DFT results

Q: What does r2SCAN+rVV10 give for a C atom (bonded to 3 F, and to Mo of the surface) of intact adsorbed CF3 on bare (110)-oriented molybdenum surface (coverage 0.89 × 10¹⁴ cm⁻²)?
A: The shortest C–F bond length is 1.33 Å, the d_max(C–F) is 1.44 Å, the C–Mo(surf) bond length is 2.22 Å and the vertical offset Δz from the highest non-H atom of the pre-adsorption surface is 2.1 Å.

Task: estimate the r2SCAN result for an O atom (bonded to 4 Zn; to 3 Zn without the defect; 3.49 Å from the defect) at interstitial H (charge -1; as a hydroxyl; nearest metals Zn at 2.5 Å, Zn at 2.7 Å, Zn at 2.8 Å, Zn at 2.8 Å and Ga at 3.0 Å) in amorphous 1:1:4 indium-gallium-zinc oxide (remark: not checked against measurements; a learned potential made the glass; metals trap two of the electrons, and in HSE06 such forms are almost never as stable as charge +1; without the cell's charged background, about 0.2 eV higher per unit of positive charge; with the core hole its sign may differ).
Answer: initial-state contribution to the O 1s binding energy shift from the average over O atoms in the defect-free film -0.46 eV and O 1s binding energy shift in the initial-state approximation, relative to the same atom without the defect 0.16 eV

Task: estimate the HSE06 result for a nearest-neighbor Si_Hf–Zr_Hf pair in ferroelectric orthorhombic hafnium dioxide (charge -1, spin 1/2, about C1 symmetry, nucleus: O with 1 Si at 1.71 Å and 2 Hf at 2.11 to 2.23 Å, 1.71 Å from the atom with the most spin) (remark: the electron may be partly the host's own).
Answer: ¹⁷O Fermi contact term -52.7 MHz, electron–nuclear dipolar coupling constant T for ¹⁷O (A∥ = A_iso + 2T) -7.72 MHz, oxygen-17 quadrupole coupling constant (QCC) 3.30 MHz, asymmetry parameter η 0.85, net spin within the atom's Voronoi cell 0.049 electrons and integrated s spin density inside the atomic PAW sphere 0.006 electrons

Q: What does HSE06 give for Pd adsorbed on free-standing monolayer 1T-ZrS₂ (remark: not checked against measurements)?
A: The binding energy of the free neutral atom to the sheet (positive if bound) is 2.98 eV.

Q: What does HISS give for Zn substituting for Al near the a-Al₂O₃/a-InGa₃Zn₂O₈ interface (2.0 Å from interface 2 in a-Al₂O₃, coordinated by 4 O) (remark: one site in one model; involves a charge at which the stack's own anions bond to each other; not converged with the cell's size; the same calculation in HSE06 missed its lab check)?
A: The effective correlation energy U_eff at charge state 0 is -0.15 eV.

Q: What does HISS give for a nearest-neighbor C_Si–Fᵢ pair in quartz (silicon(IV) oxide) in P3₂21 (total magnetization (μB): 0 for q = +1, 1 for q = 0) (remark: the same atoms are lower as another defect; a lower electronic state was found; it has rearranged away from the named sites; such values missed their lab check)?
A: The vertical emission energy for radiative electron capture at charge state +1 is 0.88 eV and the vertical absorption energy for exciting a valence band electron to the defect at charge +1 is 8.09 eV.

Task: estimate the HSE06 result for a Si dangling bond (backed by three N) after F addition, near the interface of Si₃N₄ on the polar faces of Al₀.₂₅Ga₀.₇₅N (5.1 Å into amorphous Si₃N₄ from interface 2 (N face, (0001̄), of Al₀.₂₅Ga₀.₇₅N)) (remark: one site in one model).
Answer: integrated spin density in charge state 0 0.00 μ_B, minimum bond length at the F atom (F–Si bond), charge state 0 1.580 Å and IAO charge of the F atom, charge state 0 -0.52 e

Q: What does r2SCAN on HSE06 geometries give for Ag on Hf's site in HfZrO4 in Pc (polar orthorhombic phase, Hf and Zr in alternate (001) planes, charge 0, spin 1/2, about C1 symmetry, nucleus: Hf with 7 O at 2.09 to 2.25 Å, 3.79 Å from the atom with the most spin)?
A: The net spin within the atom's Voronoi cell is 0.001 electrons.

Q: What does HISS give for an In_Al center in alpha-aluminium oxide in R3̄c (total magnetization (μB): 0 for q = 0, 1 for q = -1) (remark: one charge is never the lowest (negative U); such values missed their lab check)?
A: The Franck–Condon relaxation energy in charge state 0 after a vertical transition from charge state -1 is 1.77 eV, the S_HR in charge state 0, from the geometry of charge state -1 is 38, the effective phonon frequency ħΩ for charge state 0 in the 0/-1 configuration coordinate diagram is 41 meV, the effective phonon frequency ħΩ for charge state -1 in the 0/-1 configuration coordinate diagram is 40 meV and the full width at half maximum of the emission band at 0 K for hole capture at charge -1 is 0.73 eV.

Task: estimate the LC-ωPBE-D3(BJ)/SMD//B3LYP-D4 result for Si–O bond cleavage by aqueous H₂PO₄⁻ in the low-k organosilicate cluster model Si(OSiH₃)(CH₃)₂-OSiH₃ (explicit solvation by 3 further H2O, 1 mol dm⁻³ etchant, by an associative mechanism) (remark: this method missed its lab check; no saddle was found, so a constrained structure stands in for it; in ωB97M-V/SMD it lies below a neighboring minimum, so is no barrier from that side).
Answer: Gibbs energy of activation Δ‡G for TS1 measured from the isolated reactants (formation of the Si-O bond, 25 °C) 68.1 kJ/mol

Q: What does PBEsol ΔSCF on r2SCAN+rVV10 geometries give for a surface Rh atom (bonded to 9 Rh, and to In of the adsorbate; 0.1 Å below the adsorbate-free surface's top heavy atom; one of 3 alike) beside intact adsorbed InCl3 on bare Rh(111) (coverage 1.01 per nm²) (remark: its lab check passed, but had no case like this; at best metastable, as a reacted form is lower)?
A: The Rh 3d5/2 binding energy (referenced to the Fermi level, calibrated to one measured line) is 306.73 eV and the E_B(Rh 3d5/2) − E_B(substrate Rh 3d5/2) is -0.48 eV.

Task: estimate the r2SCAN ΔSCF on HSE06 geometries result for a C atom (bonded to 4 Si at 1.83 to 2.18 Å; 3.1 Å from the defect's centre; 1.3 Å into the 4H-SiC from the interface at the Si face (0001) of 4H-SiC) at a C vacancy (charge -2; 3.8 Å into the 4H-SiC from the interface at the Si face (0001) of 4H-SiC) in a stack of SiO₂/4H-SiC stack with (0001) and (000-1) interfaces (remark: atoms' shifts narrowly missed their lab check; one small model of the interface).
Answer: C 1s core-level shift relative to the same atom in the defect-free structure -1.48 eV

Q: What does harmonic transition-state theory on RPBE//rev-vdW-DF2 give for the reaction Al(Me-amd)(C2H5)* → Al(Me-amd)* + C2H5* on Al/Cu-terminated η2-CuAl(001) (axes b < c < a) (Me-amd: N,N'-dimethylacetamidinate) (remark: a much lower path may exist)?
A: The log10 k_fwd (s⁻¹) at 200 °C is 4.7, the log10 k_fwd (s⁻¹) at 300 °C is 6.2, the log10 k_fwd (s⁻¹) at 400 °C is 7.3 and the common logarithm of the rate constant of the back reaction in s⁻¹ per site, at 300 °C and unit coverages is 13.1.

Q: What does r2SCAN give for P on Te's site next to P on Te's site in zinc-blende CdTe in F-43m (charge +2, C1 symmetry, local vibrational mode: the 5th highest of 7 found about its light atoms)?
A: The proportion of the vibrational mode's kinetic energy carried by the other atom of the defect's P pair is 0.80, the mode KE fraction on one Te (2.59 Å from defect P) is 0.11, the fraction of the mode's kinetic energy on one of the two P atoms of the defect is 0.05, the mode KE fraction on one Cd (2.55 Å from defect P) is 0.02 and the angle between ⟨100⟩ and the displacement of the other of the two P atoms in the defect is 27 deg.

Q: What does PW6B95-D3(BJ)//ωB97X-D3(BJ) give for the gas-phase abstraction Mo(PhMe)2 + H → Mo(cyclo[C(CH2)CHCHCHCHCH])(PhMe) + H2 (remark: the same calculation in ωB97M-V missed its lab check on transition metals' reaction enthalpies)?
A: The enthalpy of reaction at 298 K is -59.9 kJ/mol.

Q: What does HSE06 give for substitutional NO on the Te site in a freestanding 2H-MoTe₂ monolayer (remark: a charge is only barely stable; such values missed their lab check)?
A: The (0/+1) thermodynamic transition level above the valence band edge is 0.12 eV, the (0/+1) thermodynamic transition level below the conduction band edge is 1.45 eV and the defect level ε(+1/0) with respect to the vacuum level is -5.10 eV.